formula & space group & theory & remark & formation energy from the elements [eV per atom] \\
\hline
hexagonal Ca1 O3 Pt1 & P6$_3$22, hexagonal & DFT (PBEsol) & - & -1.6 \\
monoclinic Bi6 S2 Se4 Te3 & Cm, monoclinic & r2SCAN+D3(BJ) & - & -0.3 \\
Sc5SiS4 & I4/m & WC & doubtful: it includes the strain energy of another functional's geometry & -1.8 \\
monoclinic Pb4 S1 Se4 Sn1 & C2/m, monoclinic & revTPSS & doubtful: it includes the strain energy of another functional's geometry & -0.6 \\
tetragonal Mn1 Pt8 & I4/mmm, tetragonal & PET-OMat-S (machine-learned potential) & - & -0.2 \\
CuAg3Ge2S6 & P1 & DFT (PBEsol) & - & -0.3 \\
Hf2Ti4BiSb & P-1 & r2SCAN meta-GGA & - & -0.3 \\
monoclinic ordered HfSSe$_{0.6}$Te$_{0.4}$ & Cm, monoclinic & rVV10 & - & -1.4 \\
monoclinic ordered CdI$_{1.25}$Br$_{0.75}$ & Pm, monoclinic & rVV10 & doubtful: it relaxed to a cell whose proportions differ from the given one's by over 8% & -1.0 \\
cubic H6 Rb3 Rh1 & Fm-3m, cubic & MS0 & - & -0.4 \\
tetragonal Hf1 Ru1 Sc4 & P4/mmm, tetragonal & MS-B86bl & doubtful: it includes the strain energy of another functional's geometry & -0.2 \\
cubic Bi1 Cu4 In4 Sb3 & P-43m, cubic & PET-OMat-S (machine-learned potential) & - & 0.0 \\